## BaHfSb2O8 (C2/m)
DFT-PBEsol results
remark: doubtful
direction-averaged hole mass mh (harmonic mean): 3.192 m_e

## ordered MgS0.25Se0.75 (Pmm2, orthorhombic)
DFT-r2SCAN results
remark: doubtful
direction-averaged hole mass mh (harmonic mean): 0.935 m_e

## CdO4SnZn (Pmma, orthorhombic), uniaxial [001] strain of -1%
DFT-PBEsol results
remark: doubtful
direction-averaged hole mass mh (harmonic mean): 3.009 m_e

## Al2CaMgO5 (Cm, monoclinic)
DFT-r2SCAN results
remark: doubtful
direction-averaged hole mass mh (harmonic mean): 1.372 m_e

## GeO4W (Pnna, orthorhombic), +2% equibiaxial strain in (001)
DFT-PBEsol results
remark: doubtful
direction-averaged hole mass mh (harmonic mean): 2.399 m_e

## Mg4O7Zn3 (R-3m, rhombohedral), 2 GPa
DFT (LDA) results
direction-averaged hole mass mh (harmonic mean): 1.158 m_e

## C2H4O2SSe (Pc, monoclinic), uniaxial [010] strain of -1%
r²SCAN+D3(BJ) results
remark: doubtful
direction-averaged hole mass mh (harmonic mean): 1.595 m_e

## B2O6PtSr (R-3, rhombohedral), -2.4% equibiaxial strain in (0001)
mBJ results
direction-averaged hole mass mh (harmonic mean): 3.140 m_e